compound  case  functional  remark  density of states N(E) averaged over approximately EF ± 0.4 eV [states/eV per atom]
Nb2Se3  Sb substituting for Nb (site 1 of 2) in a sheet, 1 in 14  r2SCAN+D3(BJ)-ATM  doubtful: the average over energy may be far from the value at the Fermi level itself, and can even change the other way  0.391